DFT results

formula & space group & case & theory & remark & result \\
\hline
tantalum telluride Ta$_2$Te$_3$ & - & S-for-Te substitution ($\mathrm{S_{Te}}$) (site 1 of 3) in a sheet, site fraction 1/18 & TM & doubtful & WF 4.25 eV \\
iron nickel telluride FeNiTe & P-3m1 & - & HSEsol & - & largest local spin magnetic moment μ$_{spin}$ 3.183 Bohr magnetons \\